{"compound": "interstitial O near the interface of Al2O3 on As-terminated In0.5Ga0.5As(001)", "system": "5.2 Å into the amorphous Al2O3 from interface 2, the lower As-terminated (001) face of In0.5Ga0.5As against Al2O3, bonded to 3 Al at charge -2", "method": "DFT (r2SCAN)", "remark": "one site in one model; shallow levels aren't counted", "stable charge state across the In₀.₅Ga₀.₅As band gap [e]": -2}